The point defect Pb_Al in MgInAlO₄ [R3m] (1-in-4 replacement) was studied in LDA (remark: doubtful), where its total magnetic moment per cell equals 0.001 μ_B and its maximum spin magnetic moment on a single atom equals 0.000 μ_B.
A neutral Te-on-Bi antisite in a sheet of SrBiTe2F (20-atom cell) was studied in GGA-PBEsol (remark: doubtful), where its total magnetic moment per cell equals 0.106 μ_B and its maximum spin magnetic moment on a single atom equals 0.022 μ_B.
A neutral Y vacancy (site 2 of 2) in Sc2Y2AlN5 [R3m] (30-atom cell) was studied in GGA-PBE (remark: doubtful: the moment doesn't fit the electron count, so bands are partly filled on this k-mesh), where its total magnetic moment per cell equals 1.264 μ_B and its maximum spin magnetic moment on a single atom equals 0.176 μ_B.
P substituting for O (site 2 of 4) in LaYNb2O8 [C2] (12.5% P) was studied in GGA-PBEsol, where its total magnetic moment per cell equals 1 μ_B and its maximum spin magnetic moment on a single atom equals 0.272 μ_B.